Calculations on BiCaCdK₂Sb [I2₁2₁2₁] with hybrid DFT (HSE06) yield a heat of formation of -0.69 eV/atom. With hybrid DFT (HSE06), we obtain for ScBi3As4O16 [P2] a heat of formation of -1.52 eV/atom. With SCAN, we obtain for YAlN2 [P3m1] a heat of formation of -1.47 eV/atom. Calculations on CsAuPbTe2 [Cmme] with DFT (PBEsol) yield a heat of formation of -0.45 eV/atom. Calculations on GaInSSe₂ [Cc] with DFT (LDA) yield a heat of formation of -0.54 eV/atom. With PET-OMAD-S (machine-learned potential), we obtain for GaHf₂Si₃ [R3̄m] a heat of formation of -0.28 eV/atom. Calculations on K3OI [Pm-3m] with TM yield a heat of formation of -1.37 eV/atom. With DFT (PBEsol), we obtain for HfNbRu₃Ta [P4mm] a heat of formation of -0.40 eV/atom. With DFT (LDA), we obtain for Ni₅PdV₂ [I4/mmm] (remark: doubtful: it includes the strain energy of another functional's geometry) a heat of formation of -0.14 eV/atom. With hybrid DFT (HSE06), we obtain for AlAuMoTi [Pmmm] (remark: doubtful: it includes the strain energy of another functional's geometry) a heat of formation of -0.40 eV/atom. With r2SCAN+D3(BJ), we obtain for NOTe₂ [P1̄] a heat of formation of 0.15 eV/atom. With DFT (r2SCAN), we obtain for GaInLaSn [Pmmm] a heat of formation of -0.56 eV/atom. With DFT (r2SCAN), we obtain for LiScZnZr [P4mm] a heat of formation of -0.03 eV/atom. With WC, we obtain for zircon scandium vanadate a heat of formation of -3.13 eV/atom. Calculations on CdF₆SrZn [P312] with SevenNet-0 (machine-learned potential) yield a heat of formation of -2.78 eV/atom. With DFT (PBEsol), we obtain for Ag₄InO₈Y₃ [R3̄m] a heat of formation of -1.97 eV/atom. With rev-vdW-DF2, we obtain for AgPdIn2Bi2 [F222] a heat of formation of -0.11 eV/atom. With rSCAN, we obtain for Al₄IrRh₂ [Cmmm] (remark: doubtful: it includes the strain energy of another functional's geometry) a heat of formation of -0.98 eV/atom. Calculations on NaLi2F3 [Immm] with hybrid DFT (HSE06) yield a heat of formation of -2.94 eV/atom. With DFT (r2SCAN), we obtain for Hf4PdZn [Cmmm] a heat of formation of -0.36 eV/atom. With PET-OMAD-S (machine-learned potential), we obtain for Cu₅Sn [C2/m] a heat of formation of 0.02 eV/atom. With DFT (PBEsol), we obtain for Mo₂Si₄VZr [Pmm2] a heat of formation of -0.34 eV/atom. Calculations on Bi₂CuO₂Y₂Zn [P4̄m2] with DFT (LDA) yield a heat of formation of -1.76 eV/atom. With hybrid DFT (HSE06), we obtain for CInZr₂ MAX phase (remark: doubtful: it includes the strain energy of another functional's geometry) a heat of formation of -0.86 eV/atom. Calculations on Sn6Se2Te3S [C2] with hybrid DFT (HSE06) (remark: doubtful: the cell isn't fully relaxed) yield a heat of formation of -0.31 eV/atom. With hybrid DFT (HSE06), we obtain for HNaRb₂Te [P4/mmm] a heat of formation of -0.66 eV/atom. Calculations on CdNi₄Sc [F4̄3m] with hybrid DFT (HSE06) yield a heat of formation of -0.29 eV/atom. Calculations on Hf₂Ir [I4/mmm] with r2SCAN+D3(BJ)+SOC yield a heat of formation of -0.71 eV/atom. With DFT (PBEsol), we obtain for Mo2RhAl [Pmmm] a heat of formation of -0.24 eV/atom. With r2SCAN+rVV10, we obtain for Cu3Ag [P-6m2] a heat of formation of 0.12 eV/atom. Calculations on Pd4Cu2InSn [Cmmm] with hybrid DFT (HSE06) yield a heat of formation of -0.59 eV/atom. With r2SCAN-L, we obtain for ordered AlP₀.₆As₀.₄ [R3m] a heat of formation of -0.68 eV/atom.